DFT (r2SCAN) run on Nd6Mg3GeSe14 (#143), (2-1-11) facet finished: surface energy = 0.62 J/m²
DFT (r2SCAN) run on CsLa3P2Se2 (#166), (0001) facet (remark: may be polar) finished: surface energy = 0.89 J/m²